DFT results

Holes in the valence band of iron tetraphosphide [C222_1, #20] was studied in HSE06 with spin–orbit coupling, where its highest power factor over relaxation time (with a coefficient of at least 100 microvolt per K, 300 K) equals 12 ×10¹⁰ W/(m K² s). La2Ir [Cmc2_1, #36] was studied in r2SCAN meta-GGA, where its plasma frequency equals 2.08 eV, its rms Fermi velocity equals 2.85 ×10⁵ m/s, its resistivity times mean free path equals 36.3 ×10⁻¹⁶ Ω m², its lowest plasma frequency equals 1.77 eV, its highest plasma frequency equals 2.56 eV and its resistivity times mean free path along best axis equals 24.7 ×10⁻¹⁶ Ω m².